DFT results

RPBE run on Ga dangling bond back-bonded to three N atoms near the interface of SiO2 on the polar faces of GaN, 0.7 Å into the GaN from interface 1, the Ga face, (0001), of GaN against SiO2, total charge 0, reaction: among the atoms of Ga-F + H2O, a step that breaks Ga-O, Ga-F and O-H and forms Ga-O, Ga-O and F-H (remark: one path at one site in one model; a more direct path may be much lower; an end point may not be fully relaxed; may include a change elsewhere in the stack; not checked against measurements) finished: transition state (TS) energy with the non-interacting neutral passivated defect and H2O gas molecule as the reference = 0.61 eV